DFT results

Si3Ge2Sn [I-4m2], -1.2% uniaxial strain along [001]; PET-MAD-S 1.6 (machine-learned potential) (remark: without LO-TO splitting); highest Γ-point phonon frequency 462 cm⁻¹
SrCa3TeS3 [Amm2]; r2SCAN; mean high-frequency relative permittivity 4.893; n∞ (orientational average) 2.212
RbAgTe [P6_3/mmc]; WC (remark: doubtful: it includes the strain energy of another functional's geometry); formation enthalpy -0.60 eV atom⁻¹
Y3LiAl3Ge2 [P-62m]; PET-MAD-S 1.6 (machine-learned potential); average volume per atom 20.1 Å3/atom